Computed values

At the transition-state theory on r2SCAN+rVV10 level, the etch step (*Ge)SiCl3 → *GeCl + SiCl2(g) (SiCl2 leaving; once the site has reacted with 2 Cl2; Ge in place of two of the site's Si neighbours) on Si(100)-(2×1), with one Cl on each dimer atom (1.18 nm² cell) (remark: this method missed its lab check on barriers; includes the strain of a crowded layer) shows a decimal logarithm of the rate constant for surmounting the barrier (s⁻¹) at T = 25 °C of -8.7, a decimal logarithm of the rate constant for surmounting the barrier (s⁻¹) at T = 250 °C of 0.7 and a decimal logarithm of the rate constant for surmounting the barrier (s⁻¹) at T = 600 °C of 5.7.
At the transition-state theory on ωB97M-V//r2SCAN+rVV10 with a CCSD(T) cluster correction level, the reaction O-ZrCl3* + H2O + H2O → O-ZrCl2(OH)* + HCl + H2O (co-reactant's ligand exchange; following O-H* + ZrCl4 → O-ZrCl3* + HCl; the grafted Zr is bonded to one O and one OH of the surface) on low-cristobalite SiO₂(101) with 4.9 single silanol groups per square nanometre (lateral cell area of 1.63 nm²) (remark: r2SCAN+rVV10 missed its lab check on barriers; the products lie above the transition state) shows a base-10 logarithm of the rate constant (s⁻¹) at 100 °C, with the adsorbed state as the initial state of -4.1, a base-10 logarithm of the rate constant (s⁻¹) at 200 °C, with the adsorbed state as the initial state of -0.3, a base-10 logarithm of the rate constant (s⁻¹) at 300 °C, with the adsorbed state as the initial state of 2.2 and a base-10 logarithm of the rate constant (s⁻¹) at 400 °C, with the adsorbed state as the initial state of 4.0.
According to transition-state theory on RPBE//r2SCAN+rVV10, the reaction CH3* + H* → CH4(g) (recombinative desorption) at two neighbouring rebonded atoms at a step's foot (Ge-CH3 and Ge-H) on 2×1-reconstructed Si(001) with rebonded SB steps, otherwise Cl-terminated (lateral cell area of 4.73 nm²) (remark: r2SCAN+rVV10 missed its lab check on barriers; a state with two lone dangling bonds may have a lower, spin-polarized form) has a decadic logarithm of the kinetic constant for passing over the barrier, k in s⁻¹, at 400 °C of -2.8, a decadic logarithm of the kinetic constant for passing over the barrier, k in s⁻¹, at 600 °C of 0.9, a decadic logarithm of the kinetic constant for passing over the barrier, k in s⁻¹, at 800 °C of 3.2 and a decadic logarithm of the kinetic constant for passing over the barrier, k in s⁻¹, at 1000 °C of 4.8.
At the transition-state theory on RPBE//r2SCAN+rVV10 level, the reaction Cl* + H* → HCl(g) (recombinative desorption) at neighbouring atoms of two dimers in one row (Ge-Cl and Ge-H) on otherwise clean Ge(001)-2×1 under −3.0% in-plane strain (lateral cell area of 2.41 nm²) (remark: r2SCAN+rVV10 missed its lab check on barriers; a state with two lone dangling bonds may have a lower, spin-polarized form; the products lie above the transition state) shows a decadic logarithm of the kinetic constant for passing over the barrier, k in s⁻¹, at 300 °C of 3.6, a decadic logarithm of the kinetic constant for passing over the barrier, k in s⁻¹, at 400 °C of 5.0 and a decadic logarithm of the kinetic constant for passing over the barrier, k in s⁻¹, at 500 °C of 6.0.
At the transition-state theory on r2SCAN+rVV10 level, the reaction BH3(g) + H* → BH2* + H2(g) (exchange with a surface group; the two bonds swap partners) at a surface Si atom on H-covered Si(001)-2×1, with one C atom just under the site (2.36 nm² cell) (remark: not checked against measurements; a barrierless path may exist; a higher saddle may lie on the way; the saddle covers only a later part of the step; the saddle may be that of another motion) shows a log₁₀ of the first-order rate constant for crossing the barrier from the start of the path, in s⁻¹, at 400 °C of 12.0.
According to transition-state theory on rev-vdW-DF2//r2SCAN+rVV10, the etch step (*N)2SiF2 + HF(g) → (*N)SiF3 + *NH (HF breaking the Si-N back bond; once the site has reacted with 1 HF; the site also has a dative bond to *NH2) on β-Si3N4(0001) with 6.0 F and 6.0 NH per nm² (1.50 nm² cell) (remark: r2SCAN+rVV10 missed its lab check on barriers; a lower adsorbed state, with the proton already passed, may exist) has a log10 of the forward rate constant (s⁻¹) at 25 °C, starting from the adsorbed reactant of -2.7, a log10 of the forward rate constant (s⁻¹) at 250 °C, starting from the adsorbed reactant of 3.6 and a log10 of the forward rate constant (s⁻¹) at 600 °C, starting from the adsorbed reactant of 6.9.